Calculated properties

Substitutional tin on the magnesium site (site 1 of 2) in Mg-W-Pt compound Mg3WPt12 (P4/mmm, tetragonal) (1 out of 6) was studied in LDA (remark: doubtful: it includes the strain energy of another functional's geometry), where its substitution energy equals 0.56 eV.

Substitutional gold on the platinum site (site 1 of 5) in Nb-Pt-Zn compound NbPt12Zn3 (P4/mmm, tetragonal) (1 out of 24) was studied in PBEsol, where its N(E) within ~0.4 eV of E_F equals 0.639 states/eV per atom.